| compound | space group | system | method | remark | formation energy [eV] |
|---|---|---|---|---|---|
| Ta3Ge2Si4 | C2 | neutral Ge-on-Ta antisite (10-fold site), 27-atom cell, from the pure elements | r²SCAN | doubtful: it includes the strain energy of another functional's geometry | 4.58 |
| InCuSe2 | P3m1, no. 156 | V_{Se}^{0} (next to 1 Cu and 3 In), 36 atoms per supercell, pure elements as reference | GGA-PBE | - | 1.60 |
| scheelite HfGeO4 | - | Hf_{Ge}^{0}, 24 atoms per supercell, pure elements as reference | PET-OMat-S (machine-learned potential) | - | -5.05 |
| CuPt-ordered InGaP2 | R3m | neutral P-on-In antisite, 28-atom cell, from the pure elements | PET-OMat-S (machine-learned potential) | - | 1.65 |
| AgNaSe | P4/nmm, no. 129 | Li_{i}^{0}, 24 atoms per supercell, pure elements as reference | PET-MAD-S 1.6 (machine-learned potential) | - | -0.28 |
| A15 IrTi3 | Pm-3n, no. 223 | V_{Ti}^{0}, 32-atom simulation cell, Ti-rich chemical potentials | r²SCAN | - | 2.37 |
| WTi9Ge6 | Amm2, no. 38 | V_{Ge}^{0} (site 4 of 4), 32 atoms per supercell, pure elements as reference | PET-OMAD-S (machine-learned potential) | - | 3.48 |
| zeta-Fe2N-type W2C | - | C_{i}^{0}, 24-atom simulation cell, W-rich chemical potentials | r²SCAN | - | 1.79 |
| NbHfS4 | P-3m1, no. 164 | Hf_{Nb}^{0}, 24 atoms per supercell, pure elements as reference | PET-OMat-S (machine-learned potential) | doubtful: it includes the strain energy of another functional's geometry | -1.68 |
| ordered Al0.5Ga0.5N | P3m1, no. 156 | N_{Al}^{0}, 36 atoms per supercell, pure elements as reference | r²SCAN | doubtful: it includes the strain energy of another functional's geometry | 9.98 |
| ordered AlAs0.5Sb0.5 | R3m, no. 160 | H_{i}^{0}, 28 atoms per supercell, pure elements as reference | GGA-PBEsol | - | 0.94 |
| Ca2GaSn | Amm2 | neutral Ga vacancy, 28-atom cell, from the pure elements | PET-OMat-S (machine-learned potential) | - | 1.23 |
| luzonite-type In0.25Ga0.75As | - | As_{i}^{0}, 32 atoms per supercell, pure elements as reference | GGA-PBEsol | - | 2.82 |
| ordered Ge0.7Si0.3 | Cm, no. 8 | V_{Ge}^{0} (site 6 of 7), 30-atom simulation cell, Si-rich chemical potentials | GGA-PBEsol | doubtful | 2.53 |
| HfTe3 | - | neutral Te vacancy (next to 4 Hf) in a sheet, 32-atom cell, Hf-rich | GGA-PBE | doubtful: it includes the strain energy of another functional's geometry | 1.33 |
| TiSi3C4 | R3m, no. 160 | V_{C}^{0} (site 1 of 4), 32 atoms per supercell, pure elements as reference | GGA-PBEsol | - | 1.98 |